[r²SCAN+rVV10 with HSE06 band edges] GaP (110) covered by InGaP2 (100) [zincblende (110)]: valence band step from GaP to InGaP2 = 0.207 eV, conduction band step from GaP to InGaP2 = -0.225 eV